DFT results

vdW-DF-cx run on Hf2TiSiC4 in P3m1 finished: E_form = -0.19 eV per atom
MACE-MPA-0 (machine-learned potential) run on IrSb in P63/mmc, +3.6% uniaxial strain along [1-100] finished: strain energy per atom = 12.56 meV/atom, longitudinal stress in uniaxial tension (+) or compression (−) = 5.628 GPa
LDA run on monoclinic In3SeS in P2/m, monoclinic finished: cell volume per atom = 24.2 Å3/atom
PET-OMat-S (machine-learned potential) run on La2Ag3Zn in Cm finished: E_form = -0.34 eV per atom
LDA run on hexagonal Hf2V3NbN6 in P-6m2, hexagonal finished: DOS near E_F (about ±0.4 eV) = 0.431 states/eV per atom
PBEsol run on monoclinic CaAs2O6 in C2/m, monoclinic (remark: doubtful) finished: v_L (polycrystal) = 3.974 km/s, polycrystalline transverse sound velocity = 2.500 km/s, Debye temperature from elastic constants = 333.3 K
HSE06 run on gamma-TiCu in P4/nmm, tetragonal, +1.2% biaxial strain in the (100) plane finished: DOS near E_F (about ±0.2 eV) = 0.455 states/eV per atom, Fermi velocity averaged over the Fermi surface = 4.710 10⁵ m/s, strain energy per atom = 2.420 meV/atom, mean in-plane normal stress in the tension-positive convention = 2.216 GPa
rVV10 run on trigonal NbSnS2Se2 in P-3m1, trigonal, -2.4% biaxial strain in the (0001) plane finished: min. optical phonon freq. at Γ (imag. as negative) = 29.08 cm^-1
PBEsol run on orthorhombic Cd4Se2STe in Cmmm, orthorhombic (remark: without LO-TO splitting) finished: highest optical phonon frequency at Γ = 195 cm^-1
HSE06+BSE run on cubic RbCsO in F-43m, cubic finished: binding energy E_b of the lowest-energy direct exciton = 0.685 eV
HSE06 run on triclinic copper niobate in P-1, triclinic (remark: not the ground state) finished: calculated band gap = 3.39 eV [measured: CuNb2O6 (phase not stated): band gap 1.9 eV]
HSE06+D3 run on AuPS2 in Pm, -1% biaxial strain in the (100) plane finished: min. optical phonon freq. at Γ (imag. as negative) = 102.7 cm^-1